First-principles data

formula & space group & case & functional & remark & result & measured \\
\hline
HgMnHfF7 & Cmcm & - & PBE+U & - & lattice constant a 6.773 Å; lattice constant b 10.91 Å; lattice constant c 8.238 Å & - \\
Li3RuNi3O8 & R-3m & - & PBE & - & lattice constant a 5.907 Å; lattice constant c 14.34 Å; density 4.897 g/cm³; mean distance to the nearest neighbour 1.982 Å & - \\
CuAu-I GaAlAs2 & - & (001) in-plane biaxial strain of -2% & PBE & - & lattice constant a 3.981 Å; lattice constant c 5.834 Å; density 4.428 g/cm³; mean distance to the nearest neighbour 2.466 Å; shortest distance from Ga to its first shell of neighbours 2.472 Å; longest distance from Ga to its first shell of neighbours 2.472 Å & - \\
Li2AgNbO4 & P-6m2 & pressurized to 8 GPa & PBEsol & - & lattice constant a 3.456 Å; lattice constant c 8.902 Å; density 5.026 g/cm³; mean distance to the nearest neighbour 1.969 Å; shortest distance from O to its first shell of neighbours 1.884 Å; longest distance from O to its first shell of neighbours 2.059 Å & - \\
CeAu4Si2 & Cmmm & (100) in-plane biaxial strain of +1.5% & PBE & - & lattice constant a 4.311 Å; lattice constant b 14.18 Å; lattice constant c 4.435 Å; density 12.06 g/cm³; mean distance to the nearest neighbour 2.591 Å; shortest distance from Si to its first shell of neighbours 2.363 Å & - \\
Hf3CN2 & P-3m1 & - & LDA & - & lattice constant a 3.190 Å; lattice constant c 7.788 Å; density 13.93 g/cm³; mean distance to the nearest neighbour 2.238 Å; shortest distance from N to its first shell of neighbours 2.230 Å; longest distance from N to its first shell of neighbours 2.284 Å & - \\
YSc6InN8 & C2/m & - & PBEsol & - & lattice constant a 10.18 Å; lattice constant b 4.562 Å; lattice constant c 9.067 Å; density 5.155 g/cm³; mean distance to the nearest neighbour 2.231 Å; β of the conventional cell 116.5 ° & - \\
Ga6AsN5 & P31m & (0001) in-plane biaxial strain of +2.4% & PBEsol & - & lattice constant a 5.880 Å; lattice constant c 5.331 Å; density 5.861 g/cm³; mean distance to the nearest neighbour 2.010 Å; shortest distance from Ga to its first shell of neighbours 1.956 Å; longest distance from Ga to its first shell of neighbours 2.093 Å & - \\
AuAg2PdIn & R3m & -2.4% biaxial strain in the (0001) plane & r²SCAN & - & lattice constant a 2.955 Å; lattice constant c 34.78 Å; density 12.01 g/cm³; mean distance to the nearest neighbour 2.833 Å; shortest distance from Au to its first shell of neighbours 2.914 Å; longest distance from Au to its first shell of neighbours 2.997 Å & - \\
WMo3S8 & Imm2 & - & PBE+D3(BJ) & - & lattice constant a 3.150 Å; lattice constant b 24.16 Å; lattice constant c 5.456 Å; density 5.823 g/cm³; mean distance to the nearest neighbour 2.400 Å; shortest distance from S to its first shell of neighbours 2.399 Å & - \\
Ge2SbGaTe5 & P3m1 & - & rev-vdW-DF2 & - & lattice constant a 4.195 Å; lattice constant c 16.77 Å; density 6.334 g/cm³; mean distance to the nearest neighbour 2.928 Å; shortest distance from Ge to its first shell of neighbours 2.934 Å; longest distance from Ge to its first shell of neighbours 3.004 Å & - \\
CsAgF3 perovskite & - & (001) in-plane biaxial strain of +4.5% & PBE & - & lattice constant a 6.879 Å; lattice constant c 8.574 Å; density 4.875 g/cm³; mean distance to the nearest neighbour 2.325 Å; shortest distance from Cs to its first shell of neighbours 3.262 Å; longest distance from Cs to its first shell of neighbours 3.439 Å & unstrained CsAgF3 (tetragonal distorted perovskite, I4/mcm): a = 6.489, c = 8.52 Å \\
Ta3Si3C5 & Cm & +1% biaxial strain in the (001) plane & PBEsol & - & lattice constant a 4.581 Å; lattice constant b 10.12 Å; lattice constant c 5.483 Å; density 9.746 g/cm³; mean distance to the nearest neighbour 1.934 Å; shortest distance from Si to its first shell of neighbours 1.813 Å & - \\
Ti2ZrMoSi4 & Pm & -3% strain applied along the [001] axis & PBE & - & lattice constant a 5.080 Å; lattice constant b 3.759 Å; lattice constant c 6.377 Å; density 5.391 g/cm³; mean distance to the nearest neighbour 2.510 Å; shortest distance from Zr to its first shell of neighbours 2.621 Å & - \\
Mn21C6As2 & Fm-3m & - & PBE & - & lattice constant a 10.46 Å & - \\
Cu3Mn2Sb4 & P63/mmc & - & PBE & - & lattice constant a 8.523 Å; lattice constant c 5.287 Å & - \\
Ag3Cu3In2 & Pmm2 & -2% strain applied along the [100] axis & PBEsol & - & lattice constant a 2.854 Å; lattice constant b 8.542 Å; lattice constant c 5.406 Å; density 9.373 g/cm³; mean distance to the nearest neighbour 2.647 Å; shortest distance from Ag to its first shell of neighbours 2.605 Å & - \\
wurtzite cadmium selenide & P6_3mc & - & PBEsol & - & lattice constant a 4.295 Å; lattice constant c 7.013 Å; density 5.672 g/cm³; mean distance to the nearest neighbour 2.629 Å & a = 4.3, c = 7.007 Å (wurtzite), density 5.68 g/cm³ (hexagonal, class 6mm) \\
Sr2RuSnO6 & I4/m & -0.8% strain applied along the [001] axis & PBE & - & lattice constant a 5.691 Å; lattice constant c 8.130 Å; density 6.194 g/cm³; mean distance to the nearest neighbour 2.129 Å; shortest distance from Ru to its first shell of neighbours 1.969 Å; longest distance from Ru to its first shell of neighbours 2.043 Å & - \\
Mn5Pd10In4Sb & R-3m & - & PBE & - & lattice constant a 4.541 Å; lattice constant c 55.64 Å & - \\
HfNi2Sb & P6_3/mmc & (11-20) in-plane biaxial strain of +1.5% & PBE & - & lattice constant a 4.249 Å; lattice constant c 8.392 Å; density 10.73 g/cm³; mean distance to the nearest neighbour 2.596 Å; shortest distance from Hf to its first shell of neighbours 2.731 Å; longest distance from Hf to its first shell of neighbours 3.263 Å & - \\
Sn3Si3C4Ge2 & P3m1 & pressurized to 10 GPa & PBE & - & lattice constant a 3.253 Å; lattice constant c 20.04 Å; density 5.732 g/cm³; mean distance to the nearest neighbour 2.101 Å; shortest distance from Sn to its first shell of neighbours 2.073 Å; longest distance from Sn to its first shell of neighbours 3.253 Å & - \\
zinc-blende gallium bismuthide & F-43m & - & PBE & - & lattice constant a 6.451 Å; density 6.895 g/cm³; mean distance to the nearest neighbour 2.793 Å & - \\
Fe2CoNiB2 & Pma2 & - & PBEsol & - & lattice constant a 4.190 Å; lattice constant b 4.944 Å; lattice constant c 4.942 Å; density 8.141 g/cm³; mean distance to the nearest neighbour 2.108 Å & - \\
W4Se3Te5 & P3m1 & (0001) in-plane biaxial strain of -0.8% & rev-vdW-DF2 & - & lattice constant a 3.419 Å; lattice constant c 27.53 Å; density 9.597 g/cm³; mean distance to the nearest neighbour 2.642 Å; shortest distance from W to its first shell of neighbours 2.561 Å; longest distance from W to its first shell of neighbours 2.728 Å & - \\
Mn2Fe2Co & Cm & (001) in-plane biaxial strain of +3.6% & PBEsol & doubtful & lattice constant a 8.358 Å; lattice constant b 2.502 Å; lattice constant c 5.978 Å; density 8.753 g/cm³; mean distance to the nearest neighbour 2.417 Å; shortest distance from Fe to its first shell of neighbours 2.418 Å & - \\
Ge3Si3N8 & Cc & (001) in-plane biaxial strain of +1.5% & PBE & - & lattice constant a 8.201 Å; lattice constant b 14.14 Å; lattice constant c 5.775 Å; density 4.108 g/cm³; mean distance to the nearest neighbour 1.776 Å; shortest distance from Si to its first shell of neighbours 1.737 Å & - \\
Pd5AuSn2 & Amm2 & - & PBEsol & - & lattice constant a 4.630 Å; lattice constant b 5.723 Å; lattice constant c 9.701 Å; density 12.49 g/cm³; mean distance to the nearest neighbour 2.783 Å; shortest distance from Au to its first shell of neighbours 2.775 Å & - \\
InGaSb2 & R-3m & - & r²SCAN & - & lattice constant a 4.160 Å; lattice constant c 20.73 Å; density 6.863 g/cm³; mean distance to the nearest neighbour 2.919 Å & - \\
Sb2TiAlO6 & Pmm2 & - & rev-vdW-DF2 & - & lattice constant a 3.703 Å; lattice constant b 7.396 Å; lattice constant c 4.518 Å; density 5.561 g/cm³; mean distance to the nearest neighbour 1.918 Å & - \\
NaTlZn2F6 & Pmm2 & pressurized to 7.5 GPa & PBEsol & - & lattice constant a 3.953 Å; lattice constant b 7.895 Å; lattice constant c 3.959 Å; density 6.345 g/cm³; mean distance to the nearest neighbour 2.106 Å; shortest distance from Tl to its first shell of neighbours 2.790 Å & - \\
Ca2In2O5 & Ima2 & (001) in-plane biaxial strain of +1% & PBE & - & lattice constant a 15.38 Å; lattice constant b 5.992 Å; lattice constant c 5.784 Å; density 4.857 g/cm³; mean distance to the nearest neighbour 2.154 Å; shortest distance from In to its first shell of neighbours 2.059 Å & - \\